First-principles data

## α-cristobalite SiO2(101) with a single-silanol density of 4.9 nm⁻², band of the rock of CH3 bonded to C (mixed with the twist of CH2 bonded to C and Zn; the higher in wavenumber of 2 such; one mode per cell) at the reacting site after the step O-SiMe3* + ZnEt2 → O-ZnEt* + SiMe3Et (earlier: SiMe3(NMe2) binds at O-H and loses NMe2 as HNMe2), 1.6 nm² cell
r²SCAN+rVV10 results
remark: such values missed their lab check in r2SCAN+rVV10; the product may have lower forms
harm. freq.: 1248 cm-1
harmonic frequency with H replaced by D: 973 cm-1

## bare (110)-oriented Mo, band of the umbrella of CH3 bonded to Ga (one mode per cell) at the reacting site after the step GaMe3 → GaMe2* + Me*, 1.1 nm² cell
r²SCAN+rVV10 results
remark: such values missed their lab check in r2SCAN+rVV10; the product may have lower forms
harm. freq.: 1181 cm-1
harmonic frequency with H replaced by D: 915 cm-1

## clean Si(001)-(2×1) surface, band of the wag of GeH2 bonded to Ge (mixed with the wag of H bonded to Ge and Si; the higher in wavenumber of 2 such; one mode per cell) at the reacting site after the step Ge2H6(g) → Ge2H5* + H* (at the two atoms of one dimer (bare Si and bare Ge)), 2.4 nm² cell
r²SCAN+rVV10 results
remark: the product may have lower forms
harm. freq.: 734 cm-1
harmonic frequency with H replaced by D: 525 cm-1

## amorphous InGaZnO4 surface model (OH coverage = 6.9 nm⁻²), band of the W-O stretch of O bonded to Ga and W (mixed with the Ga-O stretch of O bonded to Ga and W; one mode per cell) at the reacting site after the step O-H* + WF6 → O-WF5* + HF, 1.2 nm² cell
DFT-PBEsol results
remark: such values missed their lab check in r2SCAN+rVV10; one small patch, and a learned potential made the glass; the product may have lower forms
harm. freq.: 851 cm-1

## aluminium arsenide, C atom occupying an As lattice site next to a vacant As site, charge +2, Cs symmetry, local vibrational mode: the highest of 8, mainly a stretch of Al-C
HSE06 at r²SCAN's lattice results
remark: the structure may be metastable in r2SCAN
harmonic wavenumber for a supercell of 64 lattice sites with single-k-point sampling: 712 cm-1

## β-trisilicon tetranitride, P atom occupying a Si lattice site next to the O interstitial, charge 0, Cs symmetry, local vibrational mode: the highest of 3, mainly a stretch of P-O
PBEsol at r²SCAN's lattice results
harm. freq.: 1152 cm-1

## α-quartz GeO2 (P3121), Hf on Ge's site next to interstitial H, charge +1, C1 symmetry, local vibrational mode: the 2nd highest of 3, a bend or wag of H across its bond to O
DFT-r2SCAN results
harm. freq.: 1256 cm-1
¹⁸O-labelled mode wavenumber in the harmonic approximation (label replacing one ¹⁶O at 1.01 Å from the H of the defect): 1251 cm-1

## OH-covered monoclinic HfO2(-111) (2.3 terminal OH nm⁻², 2.3 bridging OH nm⁻²), band of the symmetric C-H stretch of CH2 bonded to two C (mixed with the symmetric C-H stretch of CH3 bonded to C; one mode per cell) at the reacting site after the step O-H* + Si(nPr)Cl3 → O-Si(nPr)Cl2* + HCl, 1.3 nm² cell
rev-vdW-DF2 results
remark: such values missed their lab check in r2SCAN+rVV10; the product may have lower forms
harm. freq.: 2934 cm-1

## gallium mononitride, P atom occupying a N lattice site next to the F interstitial, charge +3, C1 symmetry, local vibrational mode: the 5th highest of 5, in a phonon gap
DFT-r2SCAN results
remark: its lab check passed, but had no case like this; the structure may be metastable in r2SCAN
harm. freq.: 365 cm-1

## clean bixbyite-type In2O3(111) surface, band of the antisymmetric In-O stretch of O bonded to Hf and three In (mixed with the In-O stretch of O bonded to Hf and two In; one mode per cell) at the reacting site after the step HfCl4 → HfCl3* + Cl*, 1.8 nm² cell
r²SCAN+rVV10 results
remark: such values missed their lab check in r2SCAN+rVV10; the product may have lower forms; less sure, as it couples to atoms that were held
harm. freq.: 468 cm-1

## bare (111)-oriented Ir, band of the Ir-O stretch of O bonded to Ir and Mo (2 modes per cell) at the reacting site before the step MoO2Cl* → MoO2* + Cl* (earlier: MoO2Cl2 dissociates at its bond to Cl), 1.0 nm² cell
DFT-PBEsol results
remark: such values missed their lab check in r2SCAN+rVV10
mean harmonic wavenumber weighted by IR intensity: 379 cm-1

## Ru(0001) + 1/4 ML O (hcp hollows, 2×2), band of the rock of CH3 bonded to three Ru (the higher in wavenumber of 2 such; one mode per cell) at the reacting site after the step AlMe3 → AlMe2* + Me*, 1.0 nm² cell
r²SCAN+rVV10 results
remark: such values missed their lab check in r2SCAN+rVV10; the product may have lower forms
harm. freq.: 666 cm-1
harmonic frequency with H replaced by D: 500 cm-1

## hydroxyl-terminated α-Al2O3(0001) (15.3 μ-OH/nm²), band of the C-O stretch of CO bonded to Ru (the lower in wavenumber of 2 such; one mode per cell) at the reacting site after the step Ru(chd)(CO)3 → Ru(chd)(CO)2* + CO (chd = 1,3-cyclohexadiene), 1.4 nm² cell
rev-vdW-DF2 results
remark: such values missed their lab check in r2SCAN+rVV10; the product may have lower forms
harm. freq.: 1910 cm-1

## adsorbate-free monoclinic ZrO2(-111), band of the Hf-Cl stretch of Cl bonded to Hf (one mode per cell) at the reacting site after the step HfCl4 → HfCl3* + Cl*, 1.3 nm² cell
DFT-PBEsol results
remark: such values missed their lab check in r2SCAN+rVV10; the product may have lower forms; less sure, as it couples to atoms that were held
harm. freq.: 388 cm-1

## zinc-blende InP (F-43m), Sn on In's site next to interstitial H, charge 0, C3v symmetry, local vibrational mode: the 2nd highest of 4, a bend or wag of H across its bond to P, 2-fold degenerate
HSE06 at r²SCAN's lattice results
harmonic wavenumber for a supercell of 64 lattice sites with single-k-point sampling: 779 cm-1

## p(2×2) asymmetric-dimer phase of bare Ge(100), band of the umbrella of CH3 bonded to Si (3 modes per cell) at the reacting site after the step SiMe3(NMe2) → SiMe3* + NMe2*, 1.3 nm² cell
r²SCAN+rVV10 results
remark: the product may have lower forms
mean harmonic wavenumber weighted by IR intensity: 1250 cm-1
harmonic frequency with H replaced by D: 988 cm-1

## gallium monoarsenide, N interstitial, charge -1, Cs symmetry, local vibrational mode: the highest of 3
HSE06 at r²SCAN's lattice results
harmonic wavenumber for a supercell of 64 lattice sites with single-k-point sampling: 823 cm-1